Simulation summary

W₂MoS₄Se₂ in Cm, atomically thin sheet, 1 layer by r2SCAN+D3(BJ) => avg. NN distance r_NN 2.428 Å, out-of-plane distance between the outermost atoms 3.364 Å, a 3.218 Å, unit-cell parameter b 16.70 Å
HfZr₅N₆ (100) surface in C2/m, 13.8 Å film by GGA-PBE => avg. NN distance r_NN 2.237 Å, slab thickness d between the centres of the outermost atoms 11.62 Å, separation of the closest pair of atoms 2.145 Å
epsilon-InSe in P-6m2, sheet, 1 layer by PBE+D3(BJ) => avg. NN distance r_NN 2.661 Å, out-of-plane distance between the outermost atoms 5.385 Å, a 4.027 Å
TaNbRu₂ (110) surface in P4/mmm, 6.5 Å film by GGA-PBE => avg. NN distance r_NN 2.665 Å, slab thickness d between the centres of the outermost atoms 4.482 Å, separation of the closest pair of atoms 2.615 Å
Al in Fm-3m, (311) surface, 10.9 Å film by GGA-PBEsol => avg. NN distance r_NN 2.812 Å, slab thickness d between the centres of the outermost atoms 9.698 Å, separation of the closest pair of atoms 2.791 Å
Ag₃Sn, film with its surfaces parallel to the (100) planes, about 7 Å thick, with Ni for the outermost Ag by GGA-PBEsol => avg. NN distance r_NN 2.598 Å, out-of-plane distance between the outermost atoms 4.635 Å, shortest interatomic distance between a substituted site and the remainder of the film 2.492 Å
CaMg₂Bi₂, film with its surfaces parallel to the (112̄0) planes, about 10 Å thick, with As for the outermost Bi by GGA-PBE => avg. NN distance r_NN 2.783 Å, out-of-plane distance between the outermost atoms 6.861 Å, shortest interatomic distance between a substituted site and the remainder of the film 2.631 Å
CoNiAl (112̄0) surface in P3m1, 3.9 Å film by GGA-PBEsol => avg. NN distance r_NN 2.357 Å, slab thickness d between the centres of the outermost atoms 2.866 Å, separation of the closest pair of atoms 2.191 Å
MnP-type chromium(III) phosphide (001) surface in Pnma, 8.9 Å film by GGA-PBE (remark: doubtful) => avg. NN distance r_NN 2.298 Å, slab thickness d between the centres of the outermost atoms 8.077 Å, separation of the closest pair of atoms 2.274 Å
In₈Se₄TeS₃, atomically thin sheet by GGA-PBE => avg. NN distance r_NN 2.633 Å, out-of-plane distance between the outermost atoms 5.688 Å, a 8.079 Å, S–neighbour distance averaged over the 3 closest atoms 2.569 Å, Te–neighbour distance averaged over the 3 closest atoms 2.841 Å
TiWAl₄ (010) surface in Amm2, 3.9 Å film by GGA-PBE => avg. NN distance r_NN 2.667 Å, slab thickness d between the centres of the outermost atoms 2.175 Å, separation of the closest pair of atoms 2.502 Å
HfNbS₄ in P2/m, atomically thin sheet, 2 layers by PBE+D3(BJ) => avg. NN distance r_NN 2.488 Å, out-of-plane distance between the outermost atoms 8.799 Å, average interlayer spacing 5.756 Å
Ti3O5, (001) film, about 10 Å thick, with Hf for the outermost Ti by GGA-PBEsol => avg. NN distance r_NN 1.912 Å, out-of-plane distance between the outermost atoms 9.829 Å, shortest interatomic distance between a substituted site and the remainder of the film 1.883 Å
CoPdGeSi (110) surface in P4mm, 9.3 Å film by GGA-PBE => avg. NN distance r_NN 2.373 Å, slab thickness d between the centres of the outermost atoms 7.228 Å, separation of the closest pair of atoms 2.246 Å
RuCuAl4 in I422, (100) surface, 5.9 Å film by r²SCAN => avg. NN distance r_NN 2.491 Å, slab thickness d between the centres of the outermost atoms 4.671 Å, separation of the closest pair of atoms 2.467 Å
ScV₂N₂Br (112̄0) surface in P6̄m2, 7.8 Å film by GGA-PBE => avg. NN distance r_NN 2.065 Å, slab thickness d between the centres of the outermost atoms 8.302 Å, separation of the closest pair of atoms 1.813 Å
WCr₂Si₆ (001) surface in C222, 6.4 Å film by GGA-PBEsol (remark: doubtful) => avg. NN distance r_NN 2.457 Å, slab thickness d between the centres of the outermost atoms 4.473 Å, separation of the closest pair of atoms 2.346 Å
Ga₅As₂Sb₃ (112̄0) surface in R3m, 4.3 Å film by GGA-PBE => avg. NN distance r_NN 2.542 Å, slab thickness d between the centres of the outermost atoms 2.931 Å, separation of the closest pair of atoms 2.436 Å
BeZn3S3Se in R3m, (11-20) surface, 7.5 Å film by GGA-PBEsol => avg. NN distance r_NN 2.205 Å, slab thickness d between the centres of the outermost atoms 6.511 Å, separation of the closest pair of atoms 2.018 Å
TiNiSi2 in Pmn21, (100) surface, 7.6 Å film by GGA-PBEsol => avg. NN distance r_NN 2.377 Å, slab thickness d between the centres of the outermost atoms 5.938 Å, separation of the closest pair of atoms 2.288 Å
TaNb (010) surface in Cmmm, 11.6 Å film by GGA-PBEsol => avg. NN distance r_NN 2.775 Å, slab thickness d between the centres of the outermost atoms 9.121 Å, separation of the closest pair of atoms 2.756 Å
CdZnSeTe (112̄0) surface in R3m, 8.8 Å film by GGA-PBE => avg. NN distance r_NN 2.543 Å, slab thickness d between the centres of the outermost atoms 7.001 Å, separation of the closest pair of atoms 2.416 Å
WMoGeSi₃ (010) surface in Amm2, 4.6 Å film by GGA-PBEsol => avg. NN distance r_NN 2.532 Å, slab thickness d between the centres of the outermost atoms 2.836 Å, separation of the closest pair of atoms 2.503 Å
In₃P₂Sb (100) surface in I4̄m2, 4.4 Å film by GGA-PBE => avg. NN distance r_NN 2.566 Å, slab thickness d between the centres of the outermost atoms 5.176 Å, separation of the closest pair of atoms 2.502 Å